First-principles data

SG4 run on NbW4MoC6 (space group #187), Mo_W (q = 0) defect (site 1 of 2), 48-site supercell finished: density of states within about 0.4 eV of the Fermi energy = 0.287 states/eV per atom
M11-L run on Si7C (space group #6) finished: density of states within about 0.4 eV of the Fermi energy = 0.044 states/eV per atom